Computed values

Within r²SCAN, Au3InO6 in R-3 is found to have a magnetic moment of 0.00 Bohr magnetons per atom.
Within r²SCAN, TaWNi2B2 in Pmn21 is found to have a magnetic moment of 0.00 Bohr magnetons per atom.
Within r²SCAN, CdZnSiTe2Se2 in C2 is found to have a magnetic moment of 0.00 Bohr magnetons per atom.
Within r²SCAN, Hf2Ta2C2AsP in P-6m2 is found to have a magnetic moment of 0.00 Bohr magnetons per atom.
Na2Pt3Sb in P6_3/mmc was studied in r²SCAN, where its magnetic moment equals 0.00 Bohr magnetons per atom.
Within r2SCAN+rVV10, LiNiGa2 in P4/mmm is found to have a magnetic moment of 0.00 Bohr magnetons per atom.
KCuThS3 in Cmcm was studied in r2SCAN+rVV10, where its magnetic moment equals 0.00 Bohr magnetons per atom.
Within r²SCAN, Cu2In6O5Br5 in Cmcm is found to have a magnetic moment of 0.00 Bohr magnetons per atom.
MgGe2P2Cl2 in R-3m was studied in r2SCAN+rVV10, where its magnetic moment equals 0.00 Bohr magnetons per atom.
2H-AgGaO2 in P6_3/mmc was studied in r2SCAN+rVV10, where its magnetic moment equals 0.00 Bohr magnetons per atom.
Ta10Ga5GeC2 in P1 was studied in r²SCAN, where its magnetic moment equals 0.00 Bohr magnetons per atom.
Within HSE, SnAs in R-3m is found to have a magnetic moment of 0.00 Bohr magnetons per atom.
Within r2SCAN+rVV10, TiOS in P2_13 is found to have a magnetic moment of 0.00 Bohr magnetons per atom.
Within r2SCAN+rVV10, Mg3BiN in Pm-3m is found to have a magnetic moment of 0.00 Bohr magnetons per atom.
HfGe3O8 in C2/m was studied in HSE, where its magnetic moment equals 0.00 Bohr magnetons per atom.
Zn2AsI in Pmmn was studied in r2SCAN+rVV10, where its magnetic moment equals 0.00 Bohr magnetons per atom.
SrGa2P2 in P6_3/mmc was studied in r²SCAN, where its magnetic moment equals 0.00 Bohr magnetons per atom.
Within r2SCAN+rVV10, Sr2AgSb in Fm-3m is found to have a magnetic moment of 0.00 Bohr magnetons per atom.
Tl2SnSe2 in R-3m was studied in r2SCAN+rVV10, where its magnetic moment equals 0.00 Bohr magnetons per atom.
Ag3Sn3Ge2P6 in I-43m was studied in HSEsol, where its magnetic moment equals 0.00 Bohr magnetons per atom.
LaRh3B2 in P6/mmm was studied in r²SCAN, where its magnetic moment equals 0.00 Bohr magnetons per atom.
Within r²SCAN, α-NaVO3 in C2/c is found to have a magnetic moment of 0.00 Bohr magnetons per atom.
Cu4Zn5CoS10 in R3m was studied in r²SCAN, where its magnetic moment equals 0.00 Bohr magnetons per atom.
Within r2SCAN+rVV10, Al4SnSb2Te in I-4 is found to have a magnetic moment of 0.00 Bohr magnetons per atom.